DFT results

Y4ZnTe3 (space group Cmmm), (010) surface by r2SCAN+rVV10 -> specific surface energy 0.74 J/m²